1. Pu2BrCl8 in P-1, triclinic: r²SCAN+rVV10 first-neighbor distance r(Pu–Cl) 2.50 Å, first-neighbor distance r(Br–Cl) 2.88 Å
2. YPd3Zn2 in P63/mmc, hexagonal: r²SCAN elastic constant C11 189 GPa, elastic constant C12 115 GPa, elastic constant C13 88.5 GPa, elastic constant C33 147 GPa, elastic constant C44 31.1 GPa